Simulation summary

Mg-Mn-Rh-Ga compound MgMnRh4Ga2 (#123) | r2SCAN | elastic stiffness C11 320 GPa | elastic stiffness C12 101 GPa | elastic stiffness C13 138 GPa | elastic stiffness C33 279 GPa | elastic stiffness C44 111 GPa | elastic stiffness C66 72.1 GPa
Na2WO4 (Fd-3m) | r2SCAN | elastic stiffness C11 113 GPa | elastic stiffness C12 34.0 GPa | elastic stiffness C44 30.7 GPa
C12H10Cl2N2 (#2) | r2SCAN+rVV10 | elastic stiffness C44 3.6 GPa | elastic stiffness C55 10.1 GPa | elastic stiffness C66 5.3 GPa | elastic stiffness C14 0.7 GPa | elastic stiffness C15 2.0 GPa | elastic stiffness C16 -4.0 GPa
Ba-Pd-Pt-Au compound Ba8PdPt2Au (#10) | r2SCAN | elastic stiffness C11 27.9 GPa | elastic stiffness C12 14.3 GPa | elastic stiffness C13 19.1 GPa | elastic stiffness C22 35.9 GPa | elastic stiffness C23 18.0 GPa | elastic stiffness C33 28.5 GPa